{"compound": "monoclinic HfO2", "space_group": "P21/c", "system": "Zr on Hf's site next to a vacancy of O, charge +1, spin 1/2, on the O site with 3 Hf at a mean 2.08 Å, about C1 symmetry, nucleus: Hf with 6 O at 2.03 to 2.16 Å, 4.1 Å from the atom with the most spin", "method": "r²SCAN on HSE06 geometries", "remark": "the isotropic part lacks core polarization", "A_iso(¹⁷⁷Hf) [MHz]": 94.7, "axial part (A∥ − A_iso)/2 of the ¹⁷⁷Hf hyperfine tensor [MHz]": 7.94}